First-principles data

With LDA, we obtain for PtTiS2Se2 (space group P-3m1) a calculated energy gap of 0.00 eV.